First-principles data

We ran optB88-vdW//rev-vdW-DF2 on the reaction SiH3N(CH3)2* → N(CH3)2* + SiH3* on Si-terminated NbSi2(10-12) precovered with 3.9 N(CH3)2 per nm² (cell cross-section 1.53 nm^2) (remark: the same calculation in rev-vdW-DF2 missed its lab check on clean surfaces' barriers; an adsorbed state may be short-lived; the layer rearranges into a higher form than its reference, and a lower one may exist; the barrier may be far too high, as the top wasn't joined to the reactant; a lower path, on which other bonds change too, may exist; no saddle, as the path falls straight to the products) and found that its energy barrier of the proposed pathway from the adsorbed reactant is 1.48 eV. We ran RPBE//rev-vdW-DF2 on the reaction Ru(PhEt)(chd)* → Ru(PhEt)* + chd* on Ru(10-15) precovered with 11.8 H per nm² (1.69 nm² cell, PhEt: ethylbenzene, chd: 1,3-cyclohexadiene) (remark: an adsorbate's ring lies on the surface, and has nearly left its metal; the barrier may be far too high, as the top wasn't joined to the reactant; no saddle, as the path falls straight to the products) and found that its energy barrier of the proposed pathway from the adsorbed reactant is 0.64 eV. When the reaction Hf(NH2)CpCl2* → Hf(HCl)Cp(NH)Cl* on Hf/N-terminated HfN(100) is calculated with rev-vdW-DF2 (remark: this method missed its lab check; probably too high; no saddle, and the path may rise further; the top lies below the separated reactants or products), the energy barrier of the proposed pathway from the adsorbed reactant is 2.72 eV. We ran rev-vdW-DF2 on the reaction Al(C2H5)2(Cp)* → Al(C2H5)2* + (Cp)* on Al-terminated NiAl(100) (remark: this method missed its lab check; an adsorbate's ring lies on the surface, and has nearly left its metal; no saddle was found on the path) and found that its energy barrier of the proposed pathway from the adsorbed reactant is 0.23 eV. When the reaction AlH2(Me-amd)* → AlH(Me-amd)* + H* on Al/Sc-terminated Al3Sc(111) (Me-amd: N,N'-dimethylacetamidinate) is calculated with rev-vdW-DF2 (remark: this method missed its lab check; no saddle, as the path falls straight to the products), the energy barrier of the proposed pathway from the adsorbed reactant is 0.02 eV. When the elementary step Mo(PF3)4* → Mo(PF3)3* + PF3* over Mo/Si-terminated MoSi2(110) (tetragonal phase) is calculated with rev-vdW-DF2 (remark: this method missed its lab check; an earlier saddle may be higher; no saddle was found on the path), the energy barrier of the proposed pathway from the adsorbed reactant is 0.32 eV. We ran r2SCAN+rVV10//rev-vdW-DF2 on the reaction Rh(acac)(CO)2* → Rh(CO)2* + acac* on Rh(211) precovered with 11.2 B per nm² (1.78 nm² cell, acac: acetylacetonate) (remark: the same calculation in rev-vdW-DF2 missed its lab check on clean surfaces' barriers; the surface itself rearranges; no saddle, and the path may rise further; the slab's lower magnetic state isn't used) and found that its energy barrier of the proposed pathway from the adsorbed reactant is 0.76 eV. We ran r2SCAN+rVV10//rev-vdW-DF2 on the elementary step Co(CO)4* → Co(CO)3* + CO* on CoAl(110) (Al/Co termination) precovered with 4.4 CO per nm² (cell cross-section 0.91 nm^2) (remark: the same calculation in rev-vdW-DF2 missed its lab check on clean surfaces' barriers; an adsorbed state may be short-lived; it may split as it lands; no saddle, as the path falls straight to the products; the slab's lower magnetic state isn't used) and found that its energy barrier of the proposed pathway from the adsorbed reactant is 0.23 eV.